crystal & case & method & lowest Wiberg bond order from Bi to ammonia & highest Wiberg bond order from Bi to ammonia & Wiberg bond order from Bi to water \\
\hline
Bi(NH$_{3}$)$_{6}$(H$_{2}$O)³⁺ (aq) & capped octahedral, singlet & ωB97M-V/SMD//B3LYP-D4 with no outer waters & 0.28 & 0.38 & 0.12 \\